Simulation summary

At the DFT-PBEsol level, tetragonal MnGa₂ [P4/mmm, #123] shows a largest spin polarisation along any direction of a current that phonons alone scatter of 0.00 %, a size of the mean spin polarisation of a current that phonons alone scatter of 0.00 % and a phonon-limited resistivity at 300 K along the best direction of 25.33 μΩ cm.
At the DFT-PBEsol level, Fe3B4 [Immm] shows a largest spin polarisation along any direction of a current that phonons alone scatter of 0.00 %, a size of the mean spin polarisation of a current that phonons alone scatter of 0.00 % and a phonon-limited resistivity at 300 K along the best direction of 22.64 μΩ cm.